r²SCAN gives tetragonal BiAlCrO6 in P42nm, No. 102 a 6s orbital population per Bi atom (occupied states) of 1.0, a barycentre of the filled part of the Bi 6s band referenced to the valence band edge Ev of -9.55 eV, a 6p orbital population per Bi atom (occupied states) of 1.1, a barycentre of the filled part of the Bi 6p band referenced to the valence band edge Ev of -4.93 eV, a 3p orbital population per Al atom (occupied states) of 0.6 and a barycentre of the filled part of the Al 3p band referenced to the valence band edge Ev of -4.44 eV.